DFT results

We ran PBEsol on fcc aluminum (remark: not checked against measurements) and found that its product of bulk resistivity and electron mean free path, ρ₀λ, for constant mean free path is 5.04 ×10⁻¹⁶ Ω m².
When trigonal BaGa2H2 (P-3m1, trigonal) (r2SCAN lattice parameters and atomic positions) is calculated with LAK (remark: its Fermi surface is small, so slight doping could change this greatly), the product of bulk resistivity and electron mean free path for current along a, with constant mean free path is 198 ×10⁻¹⁶ Ω m², the ρ₀λ product along c (constant mean free path approximation) is 282 ×10⁻¹⁶ Ω m² and the ρ·λ (constant-MFP model, with ρ taken as 3/Tr σ) is 220 ×10⁻¹⁶ Ω m².
When cubic CdPd3O4 (Pm-3n, cubic) (r2SCAN lattice parameters and atomic positions) is calculated with r2SCAN (remark: it has a gap, or nearly one, in some functional, so may be no metal), the product of bulk resistivity and electron mean free path, ρ₀λ, for constant mean free path is 101 ×10⁻¹⁶ Ω m².
We ran r2SCAN with spin–orbit coupling on hexagonal LuPdIn (P-62m, hexagonal) (remark: not checked against measurements) and found that its product of bulk resistivity and electron mean free path for current along a, with constant mean free path is 23.6 ×10⁻¹⁶ Ω m², its ρ₀λ product along c (constant mean free path approximation) is 9.34 ×10⁻¹⁶ Ω m² and its orientation-averaged ρ₀λ figure of merit in the constant-mean-free-path approximation is 15.7 ×10⁻¹⁶ Ω m².
We ran HSE06 on hexagonal KAu5 (P6/mmm, hexagonal) (r2SCAN lattice parameters and atomic positions) and found that its product of bulk resistivity and electron mean free path for current along a, with constant mean free path is 21.4 ×10⁻¹⁶ Ω m², its ρ₀λ product along c (constant mean free path approximation) is 12.6 ×10⁻¹⁶ Ω m² and its ρ·λ (constant-MFP model, with ρ taken as 3/Tr σ) is 17.4 ×10⁻¹⁶ Ω m².
When TaRuTe4 (Pmn21) (r2SCAN structure, axes a < b < c) is calculated with r2SCAN (remark: without dispersion, so weakly bound layers or chains may lie too far apart), the product of bulk resistivity and electron mean free path for current along a, with constant mean free path is 22.0 ×10⁻¹⁶ Ω m², the ρ₀λ product along b (constant mean free path approximation) is 116 ×10⁻¹⁶ Ω m², the ρ₀λ product along c (constant mean free path approximation) is 168 ×10⁻¹⁶ Ω m² and the ρ·λ (constant-MFP model, with ρ taken as 3/Tr σ) is 49.9 ×10⁻¹⁶ Ω m².
We ran HSE06 on tetragonal dihafnium silicide (Hf2Si) (I4/mcm, tetragonal) (remark: not checked against measurements) and found that its product of bulk resistivity and electron mean free path for current along a, with constant mean free path is 34.8 ×10⁻¹⁶ Ω m², its ρ₀λ product along c (constant mean free path approximation) is 12.3 ×10⁻¹⁶ Ω m² and its orientation-averaged ρ₀λ figure of merit in the constant-mean-free-path approximation is 21.6 ×10⁻¹⁶ Ω m².
We ran LAK on tetragonal Pt5CdP (P4/mmm, tetragonal) (r2SCAN lattice parameters and atomic positions) and found that its product of bulk resistivity and electron mean free path for current along a, with constant mean free path is 15.8 ×10⁻¹⁶ Ω m², its ρ₀λ product along c (constant mean free path approximation) is 16.0 ×10⁻¹⁶ Ω m² and its ρ·λ (constant-MFP model, with ρ taken as 3/Tr σ) is 15.9 ×10⁻¹⁶ Ω m².
When hexagonal MoNiP (P-62m, hexagonal) (r2SCAN lattice parameters and atomic positions) is calculated with r2SCAN with spin–orbit coupling, the product of bulk resistivity and electron mean free path for current along a, with constant mean free path is 16.2 ×10⁻¹⁶ Ω m², the ρ₀λ product along c (constant mean free path approximation) is 17.9 ×10⁻¹⁶ Ω m² and the ρ·λ (constant-MFP model, with ρ taken as 3/Tr σ) is 16.8 ×10⁻¹⁶ Ω m².
We ran TASK on Zr4Al3 (P6/mmm) (remark: not checked against measurements) and found that its product of bulk resistivity and electron mean free path for current along a, with constant mean free path is 23.5 ×10⁻¹⁶ Ω m², its ρ₀λ product along c (constant mean free path approximation) is 12.4 ×10⁻¹⁶ Ω m² and its orientation-averaged ρ₀λ figure of merit in the constant-mean-free-path approximation is 18.1 ×10⁻¹⁶ Ω m².
When orthorhombic Pt3Si (Pnma, orthorhombic) (crystal structure from r2SCAN, cell edges c, a, b in order of increasing length) is calculated with HSE06, the product of bulk resistivity and electron mean free path for current along a, with constant mean free path is 36.2 ×10⁻¹⁶ Ω m², the ρ₀λ product along b (constant mean free path approximation) is 24.8 ×10⁻¹⁶ Ω m², the ρ₀λ product along c (constant mean free path approximation) is 31.5 ×10⁻¹⁶ Ω m² and the ρ·λ (constant-MFP model, with ρ taken as 3/Tr σ) is 30.1 ×10⁻¹⁶ Ω m².
When tetragonal YNi2Ge2 (I4/mmm, tetragonal) (r2SCAN lattice parameters and atomic positions) is calculated with LAK, the product of bulk resistivity and electron mean free path for current along a, with constant mean free path is 12.3 ×10⁻¹⁶ Ω m², the ρ₀λ product along c (constant mean free path approximation) is 9.42 ×10⁻¹⁶ Ω m² and the ρ·λ (constant-MFP model, with ρ taken as 3/Tr σ) is 11.2 ×10⁻¹⁶ Ω m².